transition-state theory on optB88-vdW//r2SCAN+rVV10 (no better than guessing on published processes) run on Si(100)-(2×1), with one H on each dimer atom versus methylated amorphous SiO2 (a model of SiOCH), with 2.8 Si-CH3 and 1.4 OH per nm², initial uptake of Si2Cl6 after the inhibitor (dimethylamino)trimethylsilane (100 Pa; a full layer wherever it stays), under 10 Pa of precursor (remark: r2SCAN+rVV10 missed its lab check on sticking probabilities; first steps on ideal surfaces, not a film's selectivity; one patch of a glass that a learned potential made; the limits are for a further step that takes 1 s or no time; the slab may have a lower form; this approach missed its lab check on selectivity; uptake on SiOCH may be too low) finished: lower limit of log10 of the uptake rate on H-terminated Si over that on SiOCH (250 °C) = -3.3, lower limit of log10 of the uptake rate on H-terminated Si over that on SiOCH (400 °C) = -2.3, lower limit of log10 of the uptake rate on H-terminated Si over that on SiOCH (550 °C) = -1.7, upper limit of log10 of the uptake rate on H-terminated Si over that on SiOCH (250 °C) = 0.0, upper limit of log10 of the uptake rate on H-terminated Si over that on SiOCH (400 °C) = 0.2, upper limit of log10 of the uptake rate on H-terminated Si over that on SiOCH (550 °C) = 0.4
ωB97M-V/C-PCM//B3LYP-D4 run on the aqueous cleavage of the Si-O bond of Si(OH)3-OSiH3 (a cluster model of SiO2) by HF2⁻, 2 further explicit waters, etchant at 1 mol/L, associative path (remark: this method missed its lab check) finished: Gibbs energy barrier at 25 °C (largest rise from the reactants or any minimum reached first) = 40.7 kJ/mol, log10 of the Eyring rate per bond in s⁻¹ (25 °C, 1 mol/L of etchant) = 5.7
r2SCAN run on InGaZnO4 (R3m) with Ta on 25% of the Zn sites (3.1×10²¹ cm⁻³), crystal with Ga and Zn in separate layers, periodic array of neutral dopants, at the undoped r2SCAN lattice, site symmetry m, no spin-orbit coupling (remark: not checked against measurements; another form is close in energy, and other methods may prefer it) finished: Fermi level above the conduction band edge (undoped host with as many electrons in jellium) = 2.722 eV
ωB97M-V//ωB97X-D3(BJ) run on gas-phase dissociation SbCl2(NMe2) → SbCl(NMe2) + Cl (remark: not checked against measurements) finished: bond dissociation energy at 0 K = 3.50 eV